Computed values

compound	space group	method	states at Fermi level with spin-orbit coupling [per eV per atom]
Au₄Pt₂Ca	No. 139	r²SCAN	0.41